DFT results

- rhombohedral Li2NiMn3O8 [R-3m], ε_biax = -1% in the (0001) plane: SevenNet-l3i5+D3(BJ) (machine-learned potential) (remark: not the ground state) atomic volume 9.9 Å³/atom
- trigonal ordered W0.75Mo0.25S1.75Se0.25 [P3m1]: PBE+D3(BJ) effective mass of electrons 0.59 m_e
- HfOsSi [P-62m], +2.4% uniaxial strain along [11-20]: r2SCAN+SOC (remark: doubtful: the average over energy may be far from the value at the Fermi level itself, and can even change the other way) near-Fermi-level density of states (DOS, window half-width ≈ 0.2 eV) 0.426 states/eV per atom
- cubic ZnPtAgGa [F-43m]: DFT-PBE near-Fermi-level density of states (DOS, window half-width ≈ 0.2 eV) 0.335 states/eV per atom, mean Fermi velocity ⟨vF⟩ 9.922 10⁵ m/s